HSE06 on r2SCAN geometries gives aluminum impurity on a silicon site at a pure-edge Lomer dislocation in Si (elemental silicon) (Fd-3m) (Burgers vector 1/2⟨110⟩, line along ⟨110⟩, glide plane (001), core structure: 5/7 ring, one defect per 15.4 Å of line) (remark: the same calculation in r2SCAN missed its lab check; the crystal between the cell's cores is strongly sheared) a binding energy to the dislocation (positive if they attract, Fermi level 0.23 eV above the valence band) of 1.02 eV and a binding energy to the dislocation (positive if they attract, Fermi level 0.93 eV above the valence band) of 1.02 eV.